Simulation summary

HSE06 on r2SCAN geometries predicts that an O atom (neighbours Zn at 1.98 Å (which has 4 O), In at 2.18 Å (5 O), In at 2.23 Å (6 O), In at 2.29 Å (5 O); 2.73 Å from the defect) at an O vacancy with one H 2.4 Å away (charge 0; as H on metal; the missing O was bonded to 2 In, 1 Ga and 1 Zn; the metals nearest to the vacant site are In at 2.0 Å, In at 2.0 Å, In at 2.6 Å, In at 3.3 Å and Ga at 3.5 Å) in a-In–Ga–Zn–O with cation ratio In:Ga:Zn = 5:1:3 (remark: a learned potential made the glass; the structure isn't a minimum in HSE06; it may ionize in a larger cell; this form is never the stable one in HSE06) has a s-orbital spin population in the atom's PAW sphere of 0.013 electrons and a p-orbital spin population in the atom's PAW sphere of 0.050 electrons. DFT (r2SCAN) predicts that an O atom (neighbours Ga at 1.86 Å (which has 4 O), Ga at 1.89 Å (5 O), Ga at 1.99 Å (4 O); 2.48 Å from the defect) at an O vacancy (charge +1; the missing O was bonded to 2 Ga and 1 Zn; nearest metals Ga at 1.6 Å, Zn at 1.8 Å, Ga at 3.1 Å, Zn at 3.3 Å and Ga at 3.5 Å) in amorphous Ga-Zn oxide (Ga:Zn = 2:1) (remark: a learned potential made the glass; this form is never the stable one in HSE06) has a s-orbital spin population in the atom's PAW sphere of 0.014 electrons and a p-orbital spin population in the atom's PAW sphere of 0.076 electrons. DFT (r2SCAN) gives an O atom (neighbours Ga at 1.92 Å (which has 3 O), In at 2.22 Å (6 O), In at 2.24 Å (5 O), In at 2.24 Å (5 O); 2.85 Å from the defect) at an O vacancy holding one H (charge 0; as H on metal; the missing O was bonded to 3 Ga; nearest metals Ga at 1.7 Å, Ga at 1.9 Å, Ga at 2.2 Å, Ga at 3.0 Å and Zn at 3.4 Å) in a-InGaZnO4 (cooling rate 3 K/ps) (remark: a learned potential made the glass; this form is never the stable one in HSE06) a s-orbital spin population in the atom's PAW sphere of 0.004 electrons and a p-orbital spin population in the atom's PAW sphere of 0.044 electrons. HSE06 on r2SCAN geometries predicts that a Zn atom (neighbours O at 2.01, 2.05 and 2.13 Å; H at 1.64 Å; nearest metal Zn at 2.79 Å; 1.64 Å from the defect) at an O vacancy with one H 2.3 Å away (charge 0; as H on metal; the missing O was bonded to 1 In and 3 Zn; the metals nearest to the vacant site are Zn at 1.7 Å, Zn at 1.8 Å, Zn at 1.8 Å, In at 2.3 Å and Ga at 3.6 Å) in a-In–Ga–Zn–O with cation ratio In:Ga:Zn = 1:1:4 (remark: a learned potential made the glass; it may ionize in a larger cell; this form is never the stable one in HSE06) has a s-orbital spin population in the atom's PAW sphere of -0.004 electrons, a p-orbital spin population in the atom's PAW sphere of 0.008 electrons and a d component of the site-projected spin magnetisation (PAW sphere) of 0.016 electrons. DFT (r2SCAN) predicts that a Ga atom (neighbours O at 1.87, 1.88 and 1.91 Å; nearest metal Zn at 2.96 Å; 1.92 Å from the defect) with the most spin in its sphere at an O vacancy holding one H (charge 0; as H on metal; the missing O was bonded to 2 Ga and 2 Zn; nearest metals Zn at 1.8 Å, Ga at 1.9 Å, Ga at 2.0 Å, Zn at 2.2 Å and Ga at 3.3 Å) in a-GaZnO (Ga:Zn = 5:1) (remark: a learned potential made the glass; it may ionize in a larger cell; this form is never the stable one in HSE06) has a s-orbital spin population in the atom's PAW sphere of 0.196 electrons, a p-orbital spin population in the atom's PAW sphere of 0.121 electrons and a d component of the site-projected spin magnetisation (PAW sphere) of 0.003 electrons. DFT (r2SCAN) gives a Ga atom (neighbours O at 1.86, 1.87, 1.90, 2.00 and 2.00 Å; nearest metal Zn at 3.09 Å; 4.56 Å from the defect) at an O vacancy holding one H (charge 0; as H on metal; the missing O was bonded to 2 Ga; nearest metals Ga at 1.7 Å, Ga at 2.1 Å, Ga at 2.7 Å, Zn at 2.8 Å and Zn at 3.1 Å) in a-In–Ga–Zn–O with cation ratio In:Ga:Zn = 1:4:1 (remark: a learned potential made the glass; it may ionize in a larger cell; this form is never the stable one in HSE06) a s-orbital spin population in the atom's PAW sphere of 0.002 electrons, a p-orbital spin population in the atom's PAW sphere of 0.001 electrons and a d component of the site-projected spin magnetisation (PAW sphere) of 0.000 electrons. LAK on r2SCAN geometries predicts that an H atom (neighbours Ga at 1.58 Å (which has 3 O), Ga at 1.73 Å (5 O); nearest O at 2.46 and 2.48 Å) at an O vacancy with one H 3.4 Å away (charge 0; as H on metal; the missing O was bonded to 3 Ga; the metals nearest to the vacant site are Ga at 2.2 Å, Ga at 2.4 Å, Ga at 2.6 Å, Ga at 3.1 Å and Ga at 3.3 Å) in amorphous Ga2O3 (remark: a learned potential made the glass; this form is never the stable one in HSE06) has a s-orbital spin population in the atom's PAW sphere of 0.003 electrons. LAK on r2SCAN geometries gives an H atom (neighbours Ga at 1.65 Å (which has 4 O), In at 2.29 Å (5 O); nearest O at 2.63 and 2.63 Å) at an O vacancy holding one H (charge 0; as H on metal; the missing O was bonded to 2 In and 2 Ga; nearest metals Ga at 2.0 Å, Ga at 2.0 Å, In at 2.5 Å, In at 2.5 Å and In at 3.5 Å) in a-In–Ga–Zn–O with cation ratio In:Ga:Zn = 2:3:1 (remark: a learned potential made the glass; this form is never the stable one in HSE06) a s-orbital spin population in the atom's PAW sphere of 0.023 electrons. LAK on r2SCAN geometries gives an H atom (neighbours Zn at 1.62 Å (which has 2 O), Zn at 1.69 Å (3 O); nearest O at 2.67 and 2.75 Å) at an O vacancy holding one H (charge 0; as H on metal; the missing O was bonded to 1 Ga and 2 Zn; nearest metals Zn at 1.2 Å, Ga at 1.7 Å, Zn at 2.5 Å, Zn at 3.3 Å and Ga at 3.4 Å) in a-GaZnO (Ga:Zn = 1:2) (remark: a learned potential made the glass; it may ionize in a larger cell; this form is never the stable one in HSE06) a s-orbital spin population in the atom's PAW sphere of 0.051 electrons. HSE06 on r2SCAN geometries gives an In atom (neighbours O at 2.11, 2.12, 2.16 and 2.21 Å; H at 1.92 Å; nearest metal Zn at 2.99 Å; 1.92 Å from the defect) at an O vacancy holding one H (charge 0; as H on metal; the missing O was bonded to 1 In, 1 Ga and 1 Zn; nearest metals In at 2.0 Å, Zn at 2.2 Å, Ga at 2.4 Å, Zn at 3.1 Å and Zn at 3.2 Å) in a-In–Ga–Zn–O with cation ratio In:Ga:Zn = 1:1:2 (remark: a learned potential made the glass; it may ionize in a larger cell; this form is never the stable one in HSE06) a s-orbital spin population in the atom's PAW sphere of 0.061 electrons, a p-orbital spin population in the atom's PAW sphere of 0.032 electrons and a d component of the site-projected spin magnetisation (PAW sphere) of 0.006 electrons. DFT (r2SCAN) gives an O atom (neighbours Ga at 1.85 Å (which has 3 O), Zn at 1.97 Å (4 O), Zn at 2.02 Å (4 O), Zn at 2.26 Å (5 O); 2.92 Å from the defect) at an O vacancy with one H 3.4 Å away (charge 0; as H on metal; the missing O was bonded to 1 Ga and 3 Zn; the metals nearest to the vacant site are Ga at 1.6 Å, Zn at 1.9 Å, Zn at 2.4 Å, Zn at 2.5 Å and Zn at 3.3 Å) in amorphous Ga-Zn oxide (Ga:Zn = 1:5) (remark: a learned potential made the glass; the structure isn't a minimum in HSE06; this form is never the stable one in HSE06) a s-orbital spin population in the atom's PAW sphere of 0.003 electrons and a p-orbital spin population in the atom's PAW sphere of 0.075 electrons. HSE06 on r2SCAN geometries predicts that an H atom (neighbours Zn at 1.58 Å (which has 3 O), In at 2.00 Å (4 O); nearest O at 2.45 and 2.76 Å) at an O vacancy holding one H (charge 0; as H on metal; the missing O was bonded to 2 In and 2 Zn; nearest metals In at 1.7 Å, In at 2.1 Å, Zn at 2.5 Å, Zn at 2.7 Å and Zn at 2.9 Å) in a-In–Ga–Zn–O with cation ratio In:Ga:Zn = 5:1:6 (remark: a learned potential made the glass; it may ionize in a larger cell; this form is never the stable one in HSE06) has a s-orbital spin population in the atom's PAW sphere of 0.017 electrons. DFT (r2SCAN) gives an H atom (neighbours In at 1.79 Å (which has 4 O), In at 2.27 Å (5 O); nearest O at 2.29 and 2.72 Å) at an O vacancy holding one H (charge 0; as H on metal; the missing O was bonded to 4 In; nearest metals In at 2.0 Å, In at 2.3 Å, In at 2.4 Å, Ga at 3.4 Å and Ga at 3.6 Å) in a-InGaO (In:Ga = 1:2) (remark: a learned potential made the glass; it may ionize in a larger cell; this form is never the stable one in HSE06) a s-orbital spin population in the atom's PAW sphere of 0.007 electrons. HSE06 on r2SCAN geometries predicts that a Zn atom (neighbours O at 1.96, 1.97 and 2.10 Å; nearest metal In at 2.96 Å; 5.23 Å from the defect) at an O vacancy holding one H (charge 0; as H on metal; the missing O was bonded to 2 In and 2 Zn; nearest metals In at 2.0 Å, Zn at 2.1 Å, Zn at 2.3 Å, In at 2.6 Å and Zn at 2.7 Å) in amorphous In-Zn oxide (In:Zn = 1:3) (remark: a learned potential made the glass; it may ionize in a larger cell; this form is never the stable one in HSE06) has a s-orbital spin population in the atom's PAW sphere of 0.052 electrons, a p-orbital spin population in the atom's PAW sphere of 0.034 electrons and a d component of the site-projected spin magnetisation (PAW sphere) of 0.009 electrons. HSE06 on r2SCAN geometries predicts that an In atom (neighbours O at 2.10, 2.15, 2.20, 2.25 and 2.63 Å; H at 1.98 Å; nearest metal Zn at 3.07 Å; 1.98 Å from the defect) at an O vacancy holding one H (charge 0; as H on metal; the missing O was bonded to 4 In; nearest metals In at 1.9 Å, In at 2.0 Å, In at 2.5 Å, In at 2.9 Å and In at 4.1 Å) in a-In–Ga–Zn–O with cation ratio In:Ga:Zn = 10:1:1 (remark: a learned potential made the glass; it may ionize in a larger cell; this form is never the stable one in HSE06) has a s-orbital spin population in the atom's PAW sphere of 0.024 electrons, a p-orbital spin population in the atom's PAW sphere of 0.018 electrons and a d component of the site-projected spin magnetisation (PAW sphere) of 0.011 electrons. LAK on r2SCAN geometries gives an In atom (neighbours O at 2.08, 2.14, 2.14, 2.19, 2.26 and 2.33 Å; nearest metal Zn at 3.04 Å; 3.87 Å from the defect) at an O vacancy with one H 3.1 Å away (charge 0; as H on metal; the missing O was bonded to 3 In and 1 Zn; the metals nearest to the vacant site are In at 1.8 Å, In at 2.2 Å, In at 2.2 Å, In at 3.4 Å and In at 3.5 Å) in a-InZnO (In:Zn = 2:1) (remark: a learned potential made the glass; the structure isn't a minimum in HSE06; this form is never the stable one in HSE06) a s-orbital spin population in the atom's PAW sphere of -0.001 electrons, a p-orbital spin population in the atom's PAW sphere of -0.001 electrons and a d component of the site-projected spin magnetisation (PAW sphere) of 0.000 electrons. HSE06 on r2SCAN geometries predicts that an In atom (neighbours O at 2.07, 2.07, 2.16, 2.18 and 2.26 Å; nearest metal Ga at 2.89 Å; 5.34 Å from the defect) at an O vacancy holding one H (charge 0; as H on metal; the missing O was bonded to 2 Ga and 1 Zn; nearest metals Ga at 2.0 Å, Zn at 2.0 Å, Ga at 2.1 Å, Ga at 3.4 Å and Zn at 3.9 Å) in amorphous In-Ga-Zn oxide (In:Ga:Zn = 1:3:2) (remark: a learned potential made the glass; this form is never the stable one in HSE06) has a s-orbital spin population in the atom's PAW sphere of 0.002 electrons, a p-orbital spin population in the atom's PAW sphere of 0.000 electrons and a d component of the site-projected spin magnetisation (PAW sphere) of 0.000 electrons. LAK on r2SCAN geometries predicts that an In atom (neighbours O at 2.13, 2.14, 2.19 and 2.22 Å; nearest metal Zn at 3.23 Å; 2.28 Å from the defect) with the most spin in its sphere at an O vacancy holding one H (charge 0; as H on metal; the missing O was bonded to 3 In and 1 Zn; nearest metals Zn at 2.3 Å, In at 2.3 Å, In at 2.3 Å, In at 2.6 Å and In at 3.0 Å) in a-In–Ga–Zn–O with cation ratio In:Ga:Zn = 1:3:6 (remark: a learned potential made the glass; it may ionize in a larger cell; this form is never the stable one in HSE06) has a s-orbital spin population in the atom's PAW sphere of 0.158 electrons, a p-orbital spin population in the atom's PAW sphere of 0.035 electrons and a d component of the site-projected spin magnetisation (PAW sphere) of -0.001 electrons. HSE06 on r2SCAN geometries gives a Zn atom (neighbours O at 1.90, 1.98 and 2.03 Å; H at 1.67 Å; nearest metal Ga at 2.98 Å; 1.67 Å from the defect) at an O vacancy holding one H (charge 0; as H on metal; the missing O was bonded to 1 Ga and 3 Zn; nearest metals Zn at 1.8 Å, Zn at 1.9 Å, Ga at 1.9 Å, Ga at 2.9 Å and Zn at 3.0 Å) in a-GaZnO (Ga:Zn = 1:1) (remark: a learned potential made the glass; it may ionize in a larger cell; this form is never the stable one in HSE06) a s-orbital spin population in the atom's PAW sphere of 0.002 electrons, a p-orbital spin population in the atom's PAW sphere of 0.008 electrons and a d component of the site-projected spin magnetisation (PAW sphere) of 0.010 electrons. LAK on r2SCAN geometries predicts that an H atom (neighbours Ga at 1.64 Å (which has 4 O), Zn at 1.68 Å (3 O); nearest O at 2.43 and 2.59 Å) at an O vacancy holding one H (charge 0; as H on metal; the missing O was bonded to 1 In, 1 Ga and 2 Zn; nearest metals Zn at 1.9 Å, Ga at 1.9 Å, Zn at 2.4 Å, In at 2.4 Å and Ga at 2.6 Å) in a-In–Ga–Zn–O with cation ratio In:Ga:Zn = 3:2:1 (remark: a learned potential made the glass; this form is never the stable one in HSE06) has a s-orbital spin population in the atom's PAW sphere of 0.004 electrons. LAK on r2SCAN geometries gives an In atom (neighbours O at 2.04, 2.10, 2.11 and 2.14 Å; nearest metal Ga at 3.38 Å; 4.35 Å from the defect) at an O vacancy (charge +1; the missing O was bonded to 2 In and 1 Ga; nearest metals In at 2.0 Å, Ga at 2.0 Å, In at 2.0 Å, In at 3.5 Å and In at 3.9 Å) in a-InGaO (In:Ga = 2:1) (remark: a learned potential made the glass; the structure isn't a minimum in HSE06; it may ionize in a larger cell; this form is never the stable one in HSE06) a s-orbital spin population in the atom's PAW sphere of 0.003 electrons, a p-orbital spin population in the atom's PAW sphere of 0.001 electrons and a d component of the site-projected spin magnetisation (PAW sphere) of 0.000 electrons. DFT (r2SCAN) predicts that an O atom (neighbours Ga at 1.83 Å (which has 3 O), Zn at 1.99 Å (4 O), In at 2.18 Å (6 O); 3.35 Å from the defect) at an O vacancy with one H 3.2 Å away (charge 0; as H on metal; the missing O was bonded to 2 Ga and 1 Zn; the metals nearest to the vacant site are Ga at 1.8 Å, In at 1.9 Å, Zn at 1.9 Å, Ga at 3.2 Å and Ga at 3.3 Å) in a-In–Ga–Zn–O with cation ratio In:Ga:Zn = 2:1:1 (remark: a learned potential made the glass; this form is never the stable one in HSE06) has a s-orbital spin population in the atom's PAW sphere of 0.005 electrons and a p-orbital spin population in the atom's PAW sphere of 0.062 electrons. HSE06 on r2SCAN geometries predicts that a Ga atom (neighbours O at 1.86, 1.88, 1.90, 1.97 and 2.00 Å; nearest metal Ga at 2.85 Å; 5.46 Å from the defect) at an O vacancy (charge +1; the missing O was bonded to 1 In and 2 Ga; nearest metals In at 2.1 Å, Ga at 2.2 Å, Ga at 2.4 Å, Ga at 2.8 Å and Ga at 2.8 Å) in a-InGaO (In:Ga = 1:5) (remark: a learned potential made the glass; this form is never the stable one in HSE06) has a s-orbital spin population in the atom's PAW sphere of 0.002 electrons, a p-orbital spin population in the atom's PAW sphere of 0.002 electrons and a d component of the site-projected spin magnetisation (PAW sphere) of 0.001 electrons. LAK on r2SCAN geometries gives a Ga atom (neighbours O at 1.82, 1.84, 1.85 and 1.88 Å; nearest metal Zn at 2.98 Å; 4.24 Å from the defect) at an O vacancy with one H 2.7 Å away (charge 0; as H on metal; the missing O was bonded to 1 In, 1 Ga and 2 Zn; the metals nearest to the vacant site are Ga at 1.7 Å, In at 2.0 Å, Zn at 2.8 Å, Zn at 3.0 Å and Zn at 3.0 Å) in a-In–Ga–Zn–O with cation ratio In:Ga:Zn = 3:1:2 (remark: a learned potential made the glass; it may ionize in a larger cell; this form is never the stable one in HSE06) a s-orbital spin population in the atom's PAW sphere of 0.002 electrons, a p-orbital spin population in the atom's PAW sphere of 0.001 electrons and a d component of the site-projected spin magnetisation (PAW sphere) of 0.001 electrons.